DFT results

[DFT-LDA] GaAl₃P₃Sb in #8: mean atomic volume = 21.8 Å³/atom
[optB86b-vdW] Ir-Cu compound IrCu in #129: lowest optical phonon frequency at Γ (imaginary shown as negative) = 115.7 1/cm
[rev-vdW-DF2] Ti-Cu-Pt compound TiCu₂Pt₂ in #139: mean atomic volume = 14.2 Å³/atom
[HSE06 hybrid DFT] Ba₂MgCd₃Ge₄ (barium magnesium cadmium germanide) in #21, +1% biaxial strain in the (001) plane: mean atomic volume = 25.3 Å³/atom
[DFT-LDA] CsSnBr₃ (cesium tin bromide) in #140: mean atomic volume = 36.2 Å³/atom
[vdW-DF3-opt2] Li-Zr-Pt-In compound LiZrPtIn in #216: ΔH_f = -0.76 eV per atom
[WC] RbLi₂Sb (rubidium lithium antimonide) in #166: m_e* = 0.18 mₑ
[BEEF-vdW] Rb₄KH₅ (rubidium potassium hydride) in #166, -2% biaxial strain in the (0001) plane: calculated energy band gap = 3.15 eV